| formula | space group | functional | net spin moment [μB/atom] |
|---|---|---|---|
| Heusler Cu2TiIn | Fm-3m | r2SCAN | 0.00 |
| monoclinic Bi1 Cu1 Te1 | C2/m, no. 12 | r2SCAN+rVV10 | 0.00 |